Compound & System & Functional & Remark & Result \\
\hline
bare Rh(111) surface & ordered monolayer of the thiol C18H38S (R-SH → RS* + ½ H2, R = octadecyl) & r2SCAN+rVV10 on rev-vdW-DF2 geometries & not checked against measurements; a small difference, which magnifies errors & reaction energy per added molecule (on going from 4.02 to 4.60 per nm², negative if favourable) -2.8 eV; reaction energy per added molecule (on going from 4.60 to 5.36 per nm², negative if favourable) -2.0 eV \\
amorphous Al2O3 surface with an OH density of 7.2 nm⁻² & inhibitor layer of ethanol (bound by EtOH + OH* → C2H5O* + H2O), 1.11 nm² periodic slab model & HSE06-D3(BJ)//r2SCAN+rVV10 & r2SCAN+rVV10 missed its lab check on layers' densities and losses; one patch of a glass that a learned potential made; the slab has a lower form & reaction energy per added molecule (from 5.4 to 6.3 per nm²) 0.45 eV \\
Si(111), with one H on each top Si atom & ordered monolayer of the alkene C4H8 (Si-H* + R-CH=CH2 → Si-CH2CH2R*, R = ethyl) & r2SCAN+rVV10 on rev-vdW-DF2 geometries & not checked against measurements; a small difference, which magnifies errors & reaction energy per added molecule (on going from 3.13 to 3.91 per nm², negative if favourable) -1.8 eV; reaction energy per added molecule (on going from 3.91 to 5.21 per nm², negative if favourable) -0.7 eV \\
non-crystalline Si3N4 with 4.3 surface NH2 and 4.3 surface NH per square nanometer & inhibitor layer of hexafluoroacetylacetone (enol) (bound by Hhfac + NH2* → C5HO2F6* + NH3), 1.16 nm² periodic slab model & optB88-vdW//r2SCAN+rVV10 & r2SCAN+rVV10 missed its lab check on layers' densities and losses; one patch of a glass that a learned potential made; the slab has a lower form & reaction energy per added molecule (from 0 to 0.9 per nm²) -0.80 eV; reaction energy per added molecule (from 0.9 to 1.7 per nm²) -0.88 eV; reaction energy per added molecule (from 1.7 to 2.6 per nm²) -0.01 eV \\
clean Ru(0001) surface & inhibitor layer of (diethylamino)trimethylsilane (bound by SiMe3(NEt2) → SiC7H18N* + ½ H2), 1.57 nm² periodic slab model & RPBE//r2SCAN+rVV10 & r2SCAN+rVV10 missed its lab check on layers' densities and losses; its electronic state is in doubt & reaction energy per added molecule (from 1.9 to 2.5 per nm²) 2.92 eV \\
bare TiN(100) & inhibitor layer of aniline (bound by aniline → C6H6N* + ½ H2), 1.78 nm² cell & RPBE//r2SCAN+rVV10 & r2SCAN+rVV10 missed its lab check on layers' densities and losses; its electronic state is in doubt & reaction energy per added molecule (from 3.4 to 3.9 per nm²) 0.46 eV; reaction energy per added molecule (from 3.9 to 4.5 per nm²) 0.05 eV; reaction energy per added molecule (from 4.5 to 5 per nm²) 2.90 eV \\
amorphous SiO2 with 4.1 OH per nm² & inhibitor layer of benzaldehyde (bound by benzaldehyde + H* → C7H7O*), 1.45 nm² cell & r2SCAN+rVV10 & this method missed its lab check on layers' densities and losses; one patch of a glass that a learned potential made; the slab has a lower form; this layer may not form & reaction energy per added molecule (from 0 to 0.7 per nm²) -0.96 eV; reaction energy per added molecule (from 0.7 to 1.4 per nm²) -0.49 eV; reaction energy per added molecule (from 1.4 to 2.1 per nm²) -0.51 eV; reaction energy per added molecule (from 2.1 to 2.8 per nm²) -0.68 eV; reaction energy per added molecule (from 2.8 to 3.4 per nm²) -0.49 eV; reaction energy per added molecule (from 3.4 to 4.1 per nm²) 0.49 eV \\
amorphous HfO2 with 6.7 OH per nm² & inhibitor layer of ethanethiol (bound by EtSH + OH* → C2H5S* + H2O), 1.19 nm² cell & ωB97M-V//r2SCAN+rVV10 & r2SCAN+rVV10 missed its lab check on layers' densities and losses; one patch of a glass that a learned potential made & reaction energy per added molecule (from 0 to 0.8 per nm²) 0.03 eV; reaction energy per added molecule (from 0.8 to 1.7 per nm²) -0.01 eV; reaction energy per added molecule (from 1.7 to 2.5 per nm²) -0.16 eV; reaction energy per added molecule (from 2.5 to 3.3 per nm²) 0.21 eV; reaction energy per added molecule (from 3.3 to 4.2 per nm²) 0.45 eV \\
bare W(110) & inhibitor layer of (dimethylamino)trimethylsilane (bound by SiMe3(NMe2) → SiC5H14N* + ½ H2), 1.48 nm² cell & rev-vdW-DF2//r2SCAN+rVV10 & r2SCAN+rVV10 missed its lab check on layers' densities and losses & reaction energy per added molecule (from 0 to 0.7 per nm²) -1.39 eV; reaction energy per added molecule (from 0.7 to 1.3 per nm²) -1.15 eV; reaction energy per added molecule (from 1.3 to 2 per nm²) -1.09 eV \\
bare monoclinic ZrO2(-111) & ordered monolayer of the amine C12H27N (R-NH2 → RNH2*, R = dodecyl) & optB88-vdW on rev-vdW-DF2 geometries & not checked against measurements; a small difference, which magnifies errors & reaction energy per added molecule (on going from 2.25 to 4.51 per nm², negative if favourable) -2.0 eV \\
pristine (101) face of TiO2 in the anatase structure & ordered monolayer of the thiol C11H22S (R-SH → RS* + H*, R = undec-10-enyl, H* on a surface anion) & optB88-vdW on rev-vdW-DF2 geometries & not checked against measurements; a small difference, which magnifies errors; at one density or more, protons moved, so the layer isn't quite the equation's product & reaction energy per added molecule (on going from 2.58 to 3.45 per nm², negative if favourable) -1.8 eV; reaction energy per added molecule (on going from 3.45 to 5.17 per nm², negative if favourable) -1.9 eV \\
bare Mo(110) surface & ordered monolayer of the sulfonic acid C4H10O3S (R-SO3H → RSO3* + ½ H2, R = butyl) & rev-vdW-DF2 & not checked against measurements; a small difference, which magnifies errors & reaction energy per added molecule (on going from 3.58 to 4.09 per nm², negative if favourable) -3.0 eV; reaction energy per added molecule (on going from 4.09 to 4.77 per nm², negative if favourable) -2.7 eV \\
bare Cu2O(111) surface & ordered monolayer of the carboxylic acid C7H5F9O2 (R-COOH → RCOO* + H*, R = 1H,1H,2H,2H-perfluorohexyl, H* on a surface anion) & BEEF-vdW on rev-vdW-DF2 geometries & not checked against measurements; a non-stoichiometric surface may be more stable; a small difference, which magnifies errors; at one density or more, protons moved, so the layer isn't quite the equation's product; at one density or more, includes a rearrangement of the surface & reaction energy per added molecule (on going from 1.61 to 2.15 per nm², negative if favourable) -1.4 eV; reaction energy per added molecule (on going from 2.15 to 3.23 per nm², negative if favourable) -1.9 eV \\
bare m-WO3(001) surface & ordered monolayer of the phosphonic acid C18H39O3P (R-PO(OH)2 → RPO3H* + H*, R = octadecyl, H* on a surface anion) & BEEF-vdW on rev-vdW-DF2 geometries & not checked against measurements; a small difference, which magnifies errors; at one density or more, protons moved, so the layer isn't quite the equation's product & reaction energy per added molecule (on going from 1.84 to 3.69 per nm², negative if favourable) -2.2 eV \\
bare Cu(100) & ordered monolayer of the amine C8H19N (R-NH2 → RNH2*, R = octyl) & r2SCAN+rVV10 on rev-vdW-DF2 geometries & not checked against measurements; a small difference, which magnifies errors; at one density or more, not every molecule is bonded to the surface & reaction energy per added molecule (on going from 3.94 to 4.51 per nm², negative if favourable) -0.4 eV; reaction energy per added molecule (on going from 4.51 to 5.26 per nm², negative if favourable) -1.3 eV \\
bare Ag(111) surface & ordered monolayer of the thiol C12H26S (R-SH → RS* + ½ H2, R = dodecyl) & BEEF-vdW on rev-vdW-DF2 geometries & not checked against measurements; without the metal adatoms that real thiolates bind; a small difference, which magnifies errors & reaction energy per added molecule (on going from 3.97 to 4.63 per nm², negative if favourable) -1.6 eV; reaction energy per added molecule (on going from 4.63 to 5.56 per nm², negative if favourable) -0.7 eV \\